First-principles data

compound  symmetry  functional  result  expt.
hexagonal ScTlS2  P63/mmc, No. 194  DFT (r2SCAN)  ion-clamped dielectric constant 7.90; minimum optical vibrational frequency 33 cm^-1; highest phonon frequency at Γ with the non-analytical term correction 367 cm^-1; maximum principal refractive index n_max 2.91; largest principal component of the Born dynamical charge on scandium 4.40 e  -
tetragonal tungstia  P4/nmm, No. 129  DFT (r2SCAN)  ion-clamped dielectric constant 5.82; minimum optical vibrational frequency -167 cm^-1; highest phonon frequency at Γ with the non-analytical term correction 1056 cm^-1; maximum principal refractive index n_max 2.57; largest principal component of the Born dynamical charge on tungsten 11.27 e  WO3 (P21/c): electronic permittivity 5 (300 K)
rhombohedral LuNaO2  R-3m, No. 166  hybrid DFT (HSE06)  ion-clamped dielectric constant 3.24; lowest zone-centre optical mode frequency 129 cm^-1; highest phonon frequency at Γ with the non-analytical term correction 561 cm^-1  -
scheelite-type sodium technetate(VII)  I41/a, No. 88  DFT (r2SCAN)  ion-clamped dielectric constant 3.05; minimum optical vibrational frequency 99 cm^-1; highest phonon frequency at Γ with the non-analytical term correction 966 cm^-1; frequency ω for in-phase motion of sodium and its periodic copies 142 cm^-1  -
orthorhombic TlCsTe3  Imm2, No. 44  DFT (r2SCAN)  ion-clamped dielectric constant 12.46  -
orthorhombic PtK2As2  Cmcm, No. 63  DFT (r2SCAN)  ion-clamped dielectric constant 6.30  -
BaLaCuS3  Cmcm  DFT (r2SCAN)  ion-clamped dielectric constant 5.90; minimum optical vibrational frequency 56 cm^-1; highest phonon frequency at Γ with the non-analytical term correction 309 cm^-1; Cu Einstein frequency (other atoms held fixed) 117 cm^-1  -
orthorhombic Hf2SrBaO6  Cmcm, No. 63  DFT (r2SCAN)  ion-clamped dielectric constant 4.21; lowest zone-centre optical mode frequency 41 cm^-1; highest phonon frequency at Γ with the non-analytical term correction 818 cm^-1; average frequency ω_avg of the polar lattice vibrations 127 cm^-1  -
tetragonal MgAc2O4  I4/mmm, No. 139  DFT (r2SCAN)  ion-clamped dielectric constant 4.26; lowest zone-centre optical mode frequency 19 cm^-1; highest phonon frequency at Γ with the non-analytical term correction 684 cm^-1; average frequency ω_avg of the polar lattice vibrations 136 cm^-1  -
tetragonal TiNaKO3  I4mm, No. 107  DFT (r2SCAN)  ion-clamped dielectric constant 3.59; lowest zone-centre optical mode frequency 138 cm^-1; highest phonon frequency at Γ with the non-analytical term correction 874 cm^-1; average frequency ω_avg of the polar lattice vibrations 173 cm^-1  -
orthorhombic PdK2Te2  Immm, No. 71  DFT (r2SCAN)  ion-clamped dielectric constant 7.06  -
half-Heusler ScNiSb  F-43m  DFT (r2SCAN)  ion-clamped dielectric constant 16.63; lowest zone-centre optical mode frequency 200 cm^-1; highest phonon frequency at Γ with the non-analytical term correction 265 cm^-1  -
tetragonal TlLiSe2  I-4m2, No. 119  DFT (r2SCAN)  ion-clamped dielectric constant 8.41  -
Na3As-type trisodium antimonide  -  DFT (r2SCAN)  ion-clamped dielectric constant 7.09  -
CsZnScS3  Cmcm  DFT (r2SCAN)  ion-clamped dielectric constant 4.99  -
rock-salt AgBr  Fm-3m  DFT (r2SCAN)  ion-clamped dielectric constant 5.23; minimum optical vibrational frequency 83 cm^-1; highest phonon frequency at Γ with the non-analytical term correction 127 cm^-1; frequency ω for in-phase motion of silver and its periodic copies 65 cm^-1  electronic permittivity 4.62 (NaCl type)
rhombohedral InSbF6  R-3, No. 148  DFT (r2SCAN)  ion-clamped dielectric constant 2.70; lowest zone-centre optical mode frequency 87 cm^-1; highest phonon frequency at Γ with the non-analytical term correction 539 cm^-1; average frequency ω_avg of the polar lattice vibrations 165 cm^-1  -
tetragonal AgCs3Cl2  P4/mmm, No. 123  DFT (r2SCAN)  ion-clamped dielectric constant 4.11; minimum optical vibrational frequency 31 cm^-1; highest phonon frequency at Γ with the non-analytical term correction 149 cm^-1; Ag Einstein frequency (other atoms held fixed) 50 cm^-1  -
SnS2  I41/amd  DFT (r2SCAN)  ion-clamped dielectric constant 8.35  SnS2 (P-3m1): electronic permittivity 5.7 (along c, infrared reflectivity)
Li2CN2  P63/mmc  DFT (r2SCAN)  ion-clamped dielectric constant 2.80; lowest zone-centre optical mode frequency 42 cm^-1; highest phonon frequency at Γ with the non-analytical term correction 2226 cm^-1  -
CsRhS2  R-3m  DFT (r2SCAN)  ion-clamped dielectric constant 9.18; lowest zone-centre optical mode frequency 67 cm^-1; highest phonon frequency at Γ with the non-analytical term correction 320 cm^-1  -
K3SbTe3  P213  DFT (r2SCAN)  ion-clamped dielectric constant 4.83  -
orthorhombic calcium dichloride  Pnnm, No. 58  DFT (r2SCAN)  ion-clamped dielectric constant 2.71  -
orthorhombic lanthanum sesquioxide  Cmc21, No. 36  DFT (r2SCAN)  ion-clamped dielectric constant 4.43; lowest zone-centre optical mode frequency 7 cm^-1; highest phonon frequency at Γ with the non-analytical term correction 561 cm^-1; average frequency ω_avg of the polar lattice vibrations 168 cm^-1  La2O3 (P-3m1): electronic permittivity 4 (refractive index squared)
orthorhombic scandium orthotantalate  Pnc2, No. 30  DFT (r2SCAN)  ion-clamped dielectric constant 4.73; lowest zone-centre optical mode frequency 138 cm^-1; highest phonon frequency at Γ with the non-analytical term correction 856 cm^-1; average frequency ω_avg of the polar lattice vibrations 241 cm^-1  -
CdGeP2S6  R3  DFT (r2SCAN)  ion-clamped dielectric constant 6.84  -
NaLiTeO4  P2/m  DFT (r2SCAN)  ion-clamped dielectric constant 2.85; lowest zone-centre optical mode frequency 69 cm^-1; highest phonon frequency at Γ with the non-analytical term correction 809 cm^-1; ω_min of the polar optical modes 69 cm^-1; static birefringence Δn(0) 1.63  -
monoclinic RbB2F7  C2, No. 5  DFT (r2SCAN)  ion-clamped dielectric constant 1.81  -
orthorhombic Ge2SiC3  Cmc21, No. 36  DFT (r2SCAN)  ion-clamped dielectric constant 7.27; lowest zone-centre optical mode frequency 177 cm^-1; highest phonon frequency at Γ with the non-analytical term correction 889 cm^-1; polar coupling factor 1/ε(∞) − 1/ε(0) 0.0414  -
orthorhombic PaNa3Te4  Cmmm, No. 65  DFT (r2SCAN)  ion-clamped dielectric constant 6.89  -
rhombohedral Sr4BN3F2  R-3m, No. 166  DFT (r2SCAN)  ion-clamped dielectric constant 3.63  -
monoclinic aluminum orthoniobate  C2/m, No. 12  DFT (r2SCAN)  ion-clamped dielectric constant 3.90; minimum optical vibrational frequency 125 cm^-1; highest phonon frequency at Γ with the non-analytical term correction 1041 cm^-1; summed width of the hyperbolic frequency windows 603 cm^-1; ω_min of the polar optical modes 222 cm^-1  -